{"compound": "hydroxylated α-cristobalite SiO2(101) (single silanols, 4.9 OH/nm²)", "system": "reaction O-InMe2* + H2O2 → O-InMe(OMe)* + H2O (oxidant's insertion; following O-H* + InMe3 → O-InMe2* + CH4; the grafted In is bonded to one O and one OH of the surface), 1.63 nm² surface cell", "method": "HSE06-D3(BJ)//r2SCAN+rVV10", "remark": "not checked against measurements; a higher saddle may lie on the way; other bonds change too", "E_act (adsorbed reactants → TS) [eV]": 1.44, "saddle-point energy relative to the reactant asymptote [eV]": 0.62, "Eb,rev from an intermediate state [eV]": 4.91}
{"compound": "bare Ge(111), with adatoms and rest atoms (2×2)", "system": "etch step PF3(g) → F (on 1 Ge) + PF2 (on 1 Ge) (PF3 breaking its P-F bond), 1.66 nm² supercell", "method": "RPBE//r2SCAN+rVV10", "remark": "not checked against measurements; a lower path may exist", "E_act (adsorbed reactants → TS) [eV]": 1.14, "saddle-point energy relative to the separated-reactant asymptote [eV]": 1.27, "reverse barrier [eV]": 1.10, "overall Ea (max. rise from any state to a later state) [eV]": 1.27}
{"compound": "β-Si3N4(0001) with 6.0 × 10¹⁴ OH/cm² and 6.0 × 10¹⁴ NH/cm²", "system": "etch step (*N)SiF3 + HCl(g) → *NH + SiClF3(g) (HCl breaking the last Si-N back bond; once the site has reacted with 2 HF), 1.50 nm² supercell", "method": "HSE06-D3(BJ)//r2SCAN+rVV10", "remark": "r2SCAN+rVV10 missed its lab check on barriers; a higher saddle may lie on the way; a proton is already shared or passed in the adsorbed state; other bonds change too; the reference surface relaxed to a lower form; the surface is metastable, as it has a lower form", "E_act (adsorbed reactants → TS) [eV]": 1.54}